DFT results

Formula & System & Functional & Remark & Result \\
\hline
pristine (100) surface of TiN & reaction Mo(CO)6 → Mo(CO)5* + CO* at a full inhibitor layer of acetylacetone (enol) (bound by Hacac → C5H7O2* + ½ H2; 3.4 per nm²), 10 Pa gas pressure, 1.78 nm² cell & transition-state theory on rev-vdW-DF2//r²SCAN+rVV10 & not checked against measurements; its electronic state is in doubt; with estimated vibrations & Arrhenius activation energy of the reaction from the adsorbed state (250 °C) 1.69 eV; log10 of the rate constant of the reaction from the adsorbed state in s⁻¹ (250 °C) -5.6; log10 of the forward rate per site in s⁻¹, ignoring the reverse reaction (250 °C) -15.9 \\
amorphous HfO$_2$ surface with an OH density of 6.7 nm⁻² & reaction C6H4N3* + H2O → benzotriazole + OH* at a full inhibitor layer of benzotriazole (bound by benzotriazole + OH* → C6H4N3* + H2O; 4.2 per nm²), 10 Pa gas pressure, 1.19 nm² cell & transition-state theory on r²SCAN+rVV10 & this method missed its lab check on layers' densities and losses; one patch of a glass that a learned potential made & Arrhenius activation energy of the reaction from the adsorbed state (250 °C) 0.20 eV; log10 of the prefactor of the reaction from the adsorbed state in s⁻¹ (250 °C) 12.4; log10 of the rate constant of the reaction from the adsorbed state in s⁻¹ (250 °C) 10.4; Arrhenius activation energy of desorption of the gaseous product (250 °C) 0.96 eV; log10 of the prefactor of desorption of the gaseous product in s⁻¹ (250 °C) 18.7; log10 of the rate constant of desorption of the gaseous product in s⁻¹ (250 °C) 9.5 \\